First-principles data

compound  space group  method  result
cubic Zr6Ni16Ga7  Fm-3m  r²SCAN  avg. Bader vol. (Zr) 14.8 Å3; avg. Bader vol. (Ni) 13.3 Å3; avg. Bader vol. (Ga) 12.7 Å3
monoclinic C12H19NO6  P21  r²SCAN+rVV10  avg. Bader vol. (C) 8.2 Å3; avg. Bader vol. (H) 5.6 Å3; avg. Bader vol. (O) 14.2 Å3; avg. Bader vol. (N) 11.3 Å3
tetragonal La2Au4InGe3  P-4m2  r²SCAN  avg. Bader vol. (La) 22.7 Å3; avg. Bader vol. (Au) 24.2 Å3; avg. Bader vol. (In) 19.9 Å3; avg. Bader vol. (Ge) 18.5 Å3
hexagonal Ti6Sn2S  P-62m  r²SCAN  avg. Bader vol. (Ti) 13.1 Å3; avg. Bader vol. (Sn) 28.4 Å3; avg. Bader vol. (S) 19.2 Å3
tetragonal Sc2Mg2PtCuZn2  P-4m2  r²SCAN  avg. Bader vol. (Sc) 11.3 Å3; avg. Bader vol. (Mg) 5.8 Å3; avg. Bader vol. (Pt) 31.1 Å3; avg. Bader vol. (Cu) 24.4 Å3; avg. Bader vol. (Zn) 22.5 Å3
monoclinic MnCO3  P2/c  r²SCAN+U  avg. Bader vol. (Mn) 10.5 Å3; avg. Bader vol. (C) 3.0 Å3; avg. Bader vol. (O) 13.3 Å3
Ba2PtZn6Al  R-3m  r²SCAN  avg. Bader vol. (Ba) 29.0 Å3; avg. Bader vol. (Pt) 27.0 Å3; avg. Bader vol. (Zn) 20.2 Å3; avg. Bader vol. (Al) 19.4 Å3
monoclinic C13H9N5O5Zn  C2/c  r²SCAN+rVV10  avg. Bader vol. (Zn) 9.1 Å3; avg. Bader vol. (C) 9.4 Å3; avg. Bader vol. (O) 14.7 Å3; avg. Bader vol. (N) 10.6 Å3; avg. Bader vol. (H) 5.6 Å3
rhombohedral Sc8CP3Te3  R-3m  r²SCAN  avg. Bader vol. (Sc) 12.4 Å3; avg. Bader vol. (C) 19.7 Å3; avg. Bader vol. (P) 32.0 Å3; avg. Bader vol. (Te) 40.4 Å3
monoclinic SrMg3TiN4  Cm  r²SCAN  avg. Bader vol. (Sr) 17.2 Å3; avg. Bader vol. (Mg) 5.3 Å3; avg. Bader vol. (Ti) 8.8 Å3; avg. Bader vol. (N) 19.7 Å3
ZrTiCuAu  P4mm  r²SCAN  avg. Bader vol. (Zr) 17.9 Å3; avg. Bader vol. (Ti) 12.7 Å3; avg. Bader vol. (Cu) 15.4 Å3; avg. Bader vol. (Au) 22.2 Å3
tetragonal VWRh2  P4/mmm  r²SCAN  avg. Bader vol. (V) 9.5 Å3; avg. Bader vol. (W) 14.7 Å3; avg. Bader vol. (Rh) 15.9 Å3